{"formula": "LiBa2Sr2CeCd4As7", "sg": "R3m", "xc": "r2SCAN meta-GGA", "bulk modulus K [GPa]": 51}
{"formula": "Ca5Pb3Zr8O24", "sg": "Pmc21", "xc": "HSE06 hybrid DFT", "theoretical smallest valence-to-conduction band separation at the same k-point [eV]": 4.47}
{"formula": "(112) MgSi3P2 surface", "sg": "I-4m2", "xc": "r2SCAN meta-GGA", "valence band maximum below the vacuum level [eV]": 4.90}
{"formula": "Sc2Be2Se", "sg": "P-6m2", "xc": "DFT (PBEsol)", "bulk modulus K [GPa]": 89}
{"formula": "CaIr5", "sg": "P6/mmm", "xc": "r2SCAN meta-GGA", "heat of formation [eV atom⁻¹]": -0.06}
{"formula": "MgHf(BO3)2", "sg": "R-3", "xc": "r2SCAN meta-GGA", "mean linear thermal expansion coefficient at 300 K within the full quasi-harmonic approximation (r2SCAN) [10⁻⁶/K]": 6.8, "proportion of the positive part of the thermal expansion coefficient α at 300 K cancelled by phonons with Grüneisen parameter γ < 0, from the r2SCAN functional [%]": 1, "lowest principal thermal expansivity at 300 K from r²SCAN [10⁻⁶/K]": 3.1, "maximum coefficient of linear thermal expansion in any direction at 300 K (r2SCAN) [10⁻⁶/K]": 13.6}
{"formula": "Fe2O3", "sg": "C2/m", "xc": "r²SCAN+U", "E_hull (compound itself excluded from the hull) [meV atom⁻¹]": 57}
{"formula": "Ba4Bi2Te", "sg": "I-42d", "xc": "r²SCAN+rVV10", "calculated density [g cm⁻³]": 6.20, "E_hull (compound itself excluded from the hull) [meV atom⁻¹]": -44, "cohesive energy [eV atom⁻¹]": 3.85}
{"formula": "(001) Sn4As3Se surface", "sg": "I4/mmm", "xc": "DFT (PBEsol)", "surface energy [J/m2]": 0.39}
{"formula": "K2NaSbSe2S2", "sg": "Fmm2", "xc": "r²SCAN+rVV10", "remark": "without LO-TO splitting", "maximum zone-center phonon frequency (no LO-TO splitting) [1/cm]": 357}
{"formula": "Nb2ReRu", "sg": "Fm-3m", "xc": "linear response in r²SCAN", "electron-phonon coupling strength": 1.11}
{"formula": "MgZrN2", "sg": "I41/amd", "xc": "HSE06 hybrid DFT", "κ_lat (a axis, 300 K, HSE06 BTE) [W/mK]": 13.48, "HSE06-BTE κl ∥ b at 300 K [W/mK]": 13.48, "HSE06 κph(300 K) along the crystallographic c axis from the Peierls–Boltzmann equation [W/mK]": 11.10, "phonon mean-free-path at a normalised accumulated thermal conductivity of 0.5 at 300 K (Peierls–Boltzmann equation, HSE06) [nm]": 104.1, "orientation-averaged phonon thermal conductivity at 300 K excluding phonon-isotope scattering (BTE with the HSE06 hybrid functional) [W/mK]": 12.97, "four-phonon scattering fraction for heat-carrying phonons at 300 K (BTE, HSE06) [%]": 10.2}
{"formula": "Rb2GaAlSn4", "sg": "Cc", "xc": "r2SCAN meta-GGA", "average volume per atom [Å³ per atom]": 30.7}
{"formula": "MgHfN2", "sg": "P3m1", "xc": "r2SCAN meta-GGA", "G [GPa]": 75.5, "Young's modulus (Y) [GPa]": 199}
{"formula": "Pb4Lu2O7", "sg": "Iba2", "xc": "r²SCAN with independent particles and HSE06's gap, where absorption reaches 1 per μm", "remark": "by direct transitions alone, 0.17 eV above the indirect gap", "threshold energy hν for an absorption coefficient of 1 per micron [eV]": 3.51}
{"formula": "TlLaSe2", "sg": "R-3m", "xc": "r²SCANh", "magnetic moment per atom [μ_B/atom]": 0.00}
{"formula": "La3Ir", "sg": "Pnma", "xc": "r²SCAN, from the optical spectrum", "Drude plasma frequency [eV]": 2.04}
{"formula": "Fe3RuS8", "sg": "R-3", "xc": "r²SCAN+rVV10", "magnetic moment per atom [μ_B/atom]": 0.00}
{"formula": "KRhTe2", "sg": "R-3m", "xc": "r²SCAN+rVV10", "average volume per atom [Å³ per atom]": 27.7}
{"formula": "HgTi2O5", "sg": "P-1", "xc": "r²SCANh", "theoretical smallest valence-to-conduction band separation at the same k-point [eV]": 4.48, "theoretical band gap including spin-orbit coupling [eV]": 4.36, "calculated density [g cm⁻³]": 4.74, "E_hull (compound itself excluded from the hull) [meV atom⁻¹]": 61}
{"formula": "Sr8MnGe", "sg": "R3m", "xc": "r2SCAN meta-GGA", "average volume per atom [Å³ per atom]": 48.7}
{"formula": "(130) Ta2NbB2 surface", "sg": "Cmmm", "xc": "r2SCAN meta-GGA", "surface energy [J/m2]": 3.52}
{"formula": "pyrochlore Lu2Sn2O7", "xc": "HSE06 hybrid DFT", "theoretical smallest valence-to-conduction band separation at the same k-point [eV]": 4.46, "calculated density [g cm⁻³]": 8.50, "E_hull (compound itself excluded from the hull) [meV atom⁻¹]": -21}
{"formula": "Gd2MnAl3", "sg": "R-3m", "xc": "r2SCAN meta-GGA", "G [GPa]": 62, "Young's modulus (Y) [GPa]": 146}
{"formula": "MgCu2 Laves phase", "xc": "r²SCAN, from the optical spectrum", "Drude plasma frequency [eV]": 7.70}
{"formula": "Sc7O2N5", "sg": "C2/m", "xc": "r2SCAN meta-GGA", "G [GPa]": 159, "Young's modulus (Y) [GPa]": 381}
{"formula": "BiRe2O6", "sg": "C2/c", "xc": "r2SCAN meta-GGA", "calculated density [g cm⁻³]": 10.26, "E_hull (compound itself excluded from the hull) [meV atom⁻¹]": -10, "cohesive energy [eV atom⁻¹]": 5.38, "density of states at the Fermi energy [per eV per atom]": 0.25}
{"formula": "Ge2Si2BrCl", "sg": "P-3m1", "case": "temperature: 300, bands: hse06, carriers: electrons, doping: 19", "xc": "AMSET (r²SCAN's bands fitted to HSE06's, with spin-orbit coupling)", "n-type carrier mobility at 300 K computed with AMSET [cm²/Vs]": 492, "AMSET electron mobility along the second-best axis at 300 K [cm²/Vs]": 737, "polar optical phonon (POP) fraction of intrinsic electron scattering at 300 K [%]": 92, "intrinsic electron–polar-phonon scattering rate at 300 K [per ps]": 21.9, "AMSET-calculated mobility at 300 K for an electron concentration of 10¹⁹ cm⁻³ [cm²/Vs]": 328, "electrical conductivity at an electron concentration of 10¹⁹ cm⁻³ and 300 K (AMSET) [S/cm]": 526}
{"formula": "3R-Ta2CS2", "xc": "r2SCAN meta-GGA", "633 nm reflectivity contrast between light polarizations [points]": 21}
{"formula": "ScHf3Os4", "sg": "Im-3m", "xc": "r2SCAN meta-GGA", "calculated density [g cm⁻³]": 16.49, "E_hull (compound itself excluded from the hull) [meV atom⁻¹]": -2, "cohesive energy [eV atom⁻¹]": 7.67, "density of states at the Fermi energy [per eV per atom]": 0.24}
{"formula": "La2HPO2", "sg": "Cmcm", "xc": "r²SCAN+D4", "average volume per atom [Å³ per atom]": 17.7}
{"formula": "(010) TlNbI3Br2Cl surface", "sg": "Cc", "xc": "r²SCAN+rVV10", "surface energy [J/m2]": 0.15}